DFT results

We ran rev-vdW-DF2 on Rh(CH2CHCH2)2 on Rh(211) and found that its shortest bond between an Rh atom of the adsorbate and an Rh atom of the surface is 2.64 Å, its nearest surface Rh distance from adsorbate C is 2.11 Å, its nearest surface Rh distance from adsorbate H is 1.98 Å, its longest Rh-C bond length in the adsorbate is 2.24 Å, its longest C-C bond length in the adsorbate is 1.48 Å and its adsorbate C–H bond length is 1.14 Å.